DFT results

α-cristobalite SiO$_2$(101) with 4.9 Q³ silanols/nm², C atom (in C12H15HfS; bonded to 3 H and C; one of 2 alike) of the adsorbed product of the step O-Hf(MeCp)2(OMe)* + H2S → O-Hf(MeCp)2(SH)* + MeOH (earlier: Hf(MeCp)2Me(OMe) binds at O-H and loses Me as CH4), adsorbate coverage of 0.61 per nm² by HSE06 ΔSCF on r2SCAN+rVV10 geometries (remark: not checked against measurements; the product may have lower forms) => core-level C 1s binding-energy shift (relative to C bonded to 3 H and C in gaseous Hf(MeCp)2Me(OMe)) -0.12 eV